Simulation summary

Q: What does CCSD(T)//ωB97X-D3(BJ) give for the unimolecular decomposition of CF₂Cl(g) to CFCl(g) and F(g) (remark: not checked against measurements)?
A: The 0 K bond dissociation energy is 3.89 eV.

Q: What does HSE06-D3//r²SCAN+rVV10 give for AsEt3 adsorbed on α-cristobalite SiO2(101) with 4.9 single silanols per nm² (undissociated, 0.61 molecules/nm²) (remark: the same calculation in r2SCAN+rVV10 missed its lab check)?
A: The E_ad (negative values indicate attraction to the surface) is -0.82 eV.

Task: estimate the optB88-vdW//rev-vdW-DF2 result for Al(N(CH3)3) adsorbed on Ni(111) (remark: the same calculation in rev-vdW-DF2 missed its lab check).
Answer: energy of formation from Al(s), CH₄(g), NH₃(g) and H₂(g) 0.41 eV

Q: What does r²SCAN on HSE06 geometries give for the (V_N–O_N) defect complex in β-silicon nitride (charge +1, spin 1/2, on the N site with 3 Si at a mean 1.73 Å and the N site with 3 Si at a mean 1.74 Å, about Cs symmetry, nucleus: N with 3 Si at 1.72 to 1.74 Å, 3.52 Å from the atom with the most spin, mean of 2 alike) (remark: this charge is never the stable one; in a test radical the isotropic part was over 25% off the all-electron value)?
A: The isotropic ¹⁴N hfcc is 10.9 MHz and the axial part b of the ¹⁴N hyperfine interaction (A∥ = a_iso + 2b) is 2.11 MHz.

Task: estimate the r²SCAN on r²SCAN+rVV10 geometries result for a surface Al atom (bonded to 6 Ni and 2 Al, and to O of the adsorbate; 0.2 Å above the adsorbate-free surface's top heavy atom) beside intact adsorbed iPrOH on pristine NiAl (110) facet (θ = 1.08 nm⁻²).
Answer: Bader effective charge of aluminum in the ground state 1.77 e and final-state Bader charge of Al, including the core-hole charge 0.36 e

Q: What does optB88-vdW//rev-vdW-DF2 give for the reaction Mo(C2H5)* → Mo* + C2H5* on Mo(110) (remark: this method puts whole depositions too far uphill)?
A: The reaction energy relative to isolated adsorbed species, without coadsorbate interactions is -0.32 eV.

Task: estimate the r²SCAN+rVV10//rev-vdW-DF2 result for the reaction Ru(EtCp)(dmpd)* → Ru(EtCp)* + dmpd* on Ru(0001) precovered with 5.0 H per nm² (1.59 nm² cell, dmpd: 2,4-dimethylpentadienyl) (remark: the same calculation in rev-vdW-DF2 missed its lab check on clean surfaces' barriers; the search may have missed a lower arrangement of the layer; any barrier to entering the layer is left out; DFT didn't follow the whole path).
Answer: transition-state energy referenced to the vapour-phase reactant -1.16 eV

Q: What does ωB97M-V//ωB97X-D3(BJ) give for dissociative ionization of gaseous CrOCl₂ into CrOCl + Cl⁺ + 2 e⁻ by electron impact (remark: not checked against measurements)?
A: The thermochemical threshold at 0 K is 16.53 eV.

Q: What does r²SCAN+rVV10 give for Ce-doped m-Hf₀.₅Zr₀.₅O₂ (P21/c), 6.25 cat% Ce (in-plane lattice fixed to the polar phase's (001) plane at -2% biaxial strain, most stable orientation of this phase, one Hf₁₅Zr₁₅Ce₂O₆₄ special quasirandom structure) (remark: not checked against measurements)?
A: The ΔE vs. polar Pca21 film is -14.2 meV per formula unit.

Q: What does HISS give for O vacancy with added N near the amorphous Al₂O₃/amorphous In₃GaZn₂O₈ interface (distance from interface 1 into the amorphous In₃GaZn₂O₈: 2.6 Å) (remark: one site in one model; includes a wider rearrangement of the stack; the same calculation in HSE06 missed its lab check)?
A: The E_t − E_v (+3/+2), a-In₃GaZn₂O₈ is 1.67 eV, the E_t − E_v (+2/0), a-In₃GaZn₂O₈ is 2.05 eV and the E_t − E_v (+2/-1), a-In₃GaZn₂O₈ is 2.01 eV.

Q: What does harmonic transition-state theory on rev-vdW-DF2 give for the surface reaction SiH₂Cl_ads → SiHCl_ads + H_ads on CoSi(100), Co/Si termination (remark: this method missed its lab check on barriers)?
A: The base-10 logarithm of the forward reaction rate constant in s⁻¹ at 200 °C is 10.8, the base-10 logarithm of the forward reaction rate constant in s⁻¹ at 300 °C is 11.3 and the base-10 logarithm of the forward reaction rate constant in s⁻¹ at 400 °C is 11.7.

Q: What does LAK on r²SCAN geometries give for an In atom (bonded to 5 O; to 4 O without the defect; 3.32 Å from the defect) at interstitial H (charge +1; as a hydroxyl; nearest metals Zn at 2.5 Å, Zn at 2.5 Å, In at 2.7 Å, In at 2.9 Å and Zn at 3.1 Å) in amorphous In-Zn-O with In:Zn = 1:2 (remark: such values missed their lab check, which had only other elements; a learned potential made the glass; includes a lasting rearrangement of the glass)?
A: The ¹¹⁵In quadrupole coupling C_Q (eQV_zz/h) is -159 MHz.